First-principles data

At the HISS level, an O vacancy with added 2 H near the interface of amorphous SiO2 on amorphous InGaZnO4 (0.3 Å into the amorphous SiO2 from interface 1) (remark: one site in one model; one charge is only metastable; the same calculation in HSE06 missed its lab check) shows an ε(+2/+1) − E_VBM, a-InGaZnO4 of 6.58 eV and an ε(+2/0) − E_VBM, a-InGaZnO4 of 3.91 eV. According to HSE06 hybrid DFT, an O vacancy next to 2 substitutional N on 2 neighboring O sites, near the interface of amorphous Al2O3 on amorphous InGaZnO4 (within non-crystalline Al2O3, 0.6 Å from interface no. 1) (remark: one site in one model; a metastable level; a nearby site is lower; a lower state of another sort isn't counted; the defect moves or rebonds away from this site; includes a wider rearrangement of the stack; this method missed its lab check) has an ε(+4/+3) − E_VBM, a-InGaZnO4 of 2.34 eV.